{"formula": "YFe5B2", "sg": "P4/mmm", "xc": "r²SCAN", "ΔHf [eV atom⁻¹]": 0.13}
{"formula": "Ni₃Np₂Si₅", "sg": "Ibam", "xc": "r²SCAN", "maximum local magnetic moment [μB]": 3.50, "volume magnetization μ0M [T]": 0.00, "modulus of the electron spin polarization P(EF) [%]": 0.00, "energy of the lowest non-ferromagnetic order relative to the ferromagnetic state [meV per magnetic atom]": -5}
{"formula": "FeCaOSe", "sg": "Pnma", "case": "(011) surface plane", "xc": "r²SCAN", "surface energy σ [J/m2]": 0.65}
{"formula": "UAgF₆", "sg": "P4₂/m", "xc": "r2SCAN+U", "calculated E_gap [eV]": 1.57}
{"formula": "Ca5Cu2", "sg": "C2/c", "xc": "r²SCAN", "density [g cm⁻³]": 2.49, "formation energy with respect to competing phases [meV per atom]": 33, "cohesive energy Ec [eV atom⁻¹]": 2.64, "N(EF) [per eV per atom]": 0.82}
{"formula": "Pt₂NiSc₄", "sg": "R3̄m", "xc": "Ziman's formula (on r2SCAN's electron-phonon coupling, with PBEsol's spin-orbit correction)", "temperature coefficient of the phonon-limited resistivity at 300 K (r2SCAN, with any spin-orbit correction) [% per K]": 0.363}
{"formula": "MoKCs₂F₆", "sg": "Fm3̄m", "xc": "r2SCAN+U", "bulk modulus [GPa]": 38}
{"formula": "In₇CdK₂", "sg": "P4̄m2", "xc": "r²SCAN", "volume [Å³/atom]": 29.5}
{"formula": "beta-InSe", "sg": "P63/mmc", "xc": "Boltzmann equation in r2SCAN+rVV10", "ratio of coherence conductivity κc to total lattice thermal conductivity κL at 300 K (BTE with the r2SCAN functional) [%]": 0.00, "r2SCAN+rVV10 anisotropy ratio (max/min) of the lattice thermal conductivity at 300 K": 7.2, "lowest principal lattice thermal conductivity at 300 K from the phonon Boltzmann equation with r2SCAN force constants [W m⁻¹ K⁻¹]": 1.66, "r2SCAN+vdW average phonon linewidth-to-frequency ratio at 300 K [%]": 0.9, "isotropic average of the lattice thermal conductivity tensor at 300 K (Boltzmann transport, r2SCAN meta-GGA) [W m⁻¹ K⁻¹]": 8.49, "experiment": "InSe (γ, R3m): thermal conductivity 0.76 W/(m K) (along c)"}
{"formula": "SnO(SeO4)", "sg": "C2/c", "case": "gap: G0W0", "xc": "derived from HSE06, and from the Bethe-Salpeter equation (on r2SCAN's bands, from G0W0's gap), with any spin-orbit correction", "spin-orbit-corrected transition energy of the lowest dipole-allowed exciton [eV]": 4.38}
{"formula": "tetragonal Fe2B", "sg": "I4/mcm", "case": "(111) surface", "xc": "r²SCAN", "surface energy σ [J/m2]": 2.84}
{"formula": "SnMgCa", "sg": "Pnma", "xc": "r²SCAN", "rigidity modulus [GPa]": 34, "Young's modulus (Y) [GPa]": 81}
{"formula": "FeSrTeO₆", "sg": "C2", "xc": "Boltzmann equation in r2SCAN", "remark": "without scattering by spins", "max-to-min anisotropy ratio of the phonon thermal conductivity at 300 K from r²SCAN BTE calculations": 1.81, "smallest principal value of the lattice thermal conductivity tensor at 300 K calculated with the r²SCAN functional [W m⁻¹ K⁻¹]": 4.09, "isotropic average of the lattice thermal conductivity tensor at 300 K (Boltzmann transport, r2SCAN meta-GGA) [W m⁻¹ K⁻¹]": 6.11}
{"formula": "Cu2ZnGeTe3S", "sg": "Cm", "xc": "r2SCANh", "calculated E_gap [eV]": 0.52}
{"formula": "Co₂ThB₂", "sg": "I4/mmm", "case": "(116) surface plane, ISPIN = 1", "xc": "r²SCAN", "surface energy σ [J/m2]": 2.23}
{"formula": "CrGaO₃", "sg": "C2/m", "xc": "r²SCAN", "bulk modulus [GPa]": 183}